Calculated properties

Formula, Space group, Case, Method, Remark, Result
adsorbate-free (111) surface of CoSi₂ with Si/Co/Si as its top three atomic layers, -, "O atom (bonded to C and Ti) of intact adsorbed Ti(OMe)4, areal coverage of 0.91 per square nanometer", r²SCAN+rVV10, -, oxygen–carbon bond length 1.39 angstrom; oxygen–titanium bond length 1.83 angstrom; height above the topmost non-hydrogen atom of the adsorbate-free surface 3.6 angstrom
bare Ni(111), -, "ordered monolayer of the phosphonic acid C6H7O3P (R-PO(OH)2 → RPO3H* + ½ H2, R = phenyl), 3.85 molecules per nm², 2 per cell", BEEF-vdW on rev-vdW-DF2 geometries, this kind of calculation missed its lab check; such changes were mostly too negative, ΔWF upon coating -1.69 eV
NiAl grown by thermal ALD on Al-terminated NiAl(100) with sequential pulses of Ni(CO)₄ and then Al(CH₃CH(CH₂)CH₃)3, -, "doses: 10 Pa for 2 s then 100 Pa for 10 s, with 5 s purges", a mean-field microkinetic model on optB88-vdW//rev-vdW-DF2 (worse than guessing on published processes), "this model missed its lab check; growth from the precursor alone may be false; the model has no sink for the precursor's carbon, so any that stays limits growth; saturation is unsure, as dense layers rebuild the surface; the cycles deposit an excess of the co-reactant's metal, with solid C favoured; the co-reactant alone keeps depositing its own metal; the precursor alone deposits more if its residues can form a compound; not yet steady", net growth per cycle of aluminum at a deposition temperature of 100 °C 8.8 atoms/nm²; net growth per cycle of nickel at a deposition temperature of 100 °C 0.041 atoms/nm²
wurtzite GaN, P63mc, "In on Ga's site next to Li on Ga's site, charge 0, spin 1, about C1 symmetry, nucleus: Li with 4 N at 1.91 to 2.26 Å, part of the defect, 2.26 Å from the atom with the most spin", HSE, -, smallest-magnitude principal component of the ⁷Li HFC tensor -4.31 MHz; intermediate-magnitude principal value of the ⁷Li hyperfine tensor -5.88 MHz; ⁷Li A-tensor eigenvalue with the largest absolute value -9.60 MHz